First-principles data

Calculations on a freestanding (111) film of cubic-phase CeO<sub>2</sub> (fluorite, space group Fm-3m) with a thickness of 6 cation layers (1×2 cell, bare, doped with 1 Zr for Ce per 102 Å² cell, dopants in the second cation layer) with r²SCAN+rVV10 (remark: this method missed its lab check) yield a segregation energy from the film's middle (negative if favorable) of -0.031 eV per Zr.